{"formula": "Gd₅Si₃", "sg": "P6₃/mcm", "xc": "r2SCAN+D3", "spin moment of Gd [μB]": 7.31}
{"formula": "half-Heusler GdPdBi", "xc": "PBE+D3", "spin moment of Gd [μB]": 6.96}
{"formula": "GdFeO3", "sg": "Pnma", "xc": "DFT (r2SCAN)", "spin moment of Gd [μB]": 6.86}
{"formula": "GdRu₂", "sg": "P6₃/mmc", "xc": "r2SCAN+D3", "spin moment of Gd [μB]": 7.16, "spin moment of Ru [μB]": 0.59}
{"formula": "CsGdZnTe₃", "sg": "Cmcm", "xc": "DFT (PBEsol)", "spin moment of Gd [μB]": 6.89}
{"formula": "cubic gadolinium oxide", "xc": "BEEF-vdW", "spin moment of Gd [μB]": 6.82}
{"formula": "gadolinium gallium garnet (Gd₃Ga₅O₁₂)", "xc": "vdW-DF3-opt2", "spin moment of Gd [μB]": 6.83}
{"formula": "Gd4GaSbS9", "sg": "Aea2", "xc": "vdW-DF3-opt2", "spin moment of Gd [μB]": 6.88}
{"formula": "cubic Laves phase GdPt₂", "xc": "vdW-DF-cx", "spin moment of Gd [μB]": 6.93}
{"formula": "GdPd", "sg": "Cmcm", "xc": "vdW-DF-cx", "spin moment of Gd [μB]": 6.97}
{"formula": "Ba₂GdInTe₅", "sg": "Cmc2₁", "xc": "vdW-DF2", "spin moment of Gd [μB]": 6.89}
{"formula": "GdScS₃", "sg": "Pnma", "xc": "DFT (r2SCAN)", "spin moment of Gd [μB]": 6.97}